{"formula": "Mg5HfTa2N8", "sg": "P-1, no. 2", "xc": "HSEsol", "mean atomic volume [A^3/atom]": 10.3}
{"formula": "MgPtH", "sg": "P4/mmm, no. 123", "xc": "r2SCAN", "mean atomic volume [A^3/atom]": 11.6}
{"formula": "ordered CaSn0.5Ge0.5Te2", "sg": "Imma, no. 74", "xc": "r²SCAN+rVV10", "mean atomic volume [A^3/atom]": 30.8}
{"formula": "MgIrAs", "sg": "C2/m, no. 12", "xc": "r²SCAN+rVV10", "mean atomic volume [A^3/atom]": 17.2}
{"formula": "YScTe2Se2", "sg": "P-1, no. 2", "xc": "r2SCAN", "mean atomic volume [A^3/atom]": 27.9}
{"formula": "Ba3Al2TiO4(BO3)2F2", "sg": "Amm2, no. 38", "xc": "r2SCAN", "mean atomic volume [A^3/atom]": 12.3}
{"formula": "CuZnVO4(OH)", "sg": "P212121", "xc": "r2SCAN", "mean atomic volume [A^3/atom]": 10.9}
{"formula": "Rb3ReO5", "sg": "P-1", "xc": "r2SCAN", "mean atomic volume [A^3/atom]": 21.4}
{"formula": "Sr2AgInP2H2", "sg": "P-4m2", "xc": "r2SCAN", "mean atomic volume [A^3/atom]": 19.5}
{"formula": "CaPt3O6", "sg": "C2/m, no. 12", "xc": "r2SCAN", "mean atomic volume [A^3/atom]": 14.4}
{"formula": "Cu2MoO4", "sg": "I4_1/a, no. 88", "xc": "r²SCAN+U", "mean atomic volume [A^3/atom]": 17.9}
{"formula": "SbSe", "sg": "P-3m1, no. 164", "xc": "rev-vdW-DF2", "mean atomic volume [A^3/atom]": 27.9}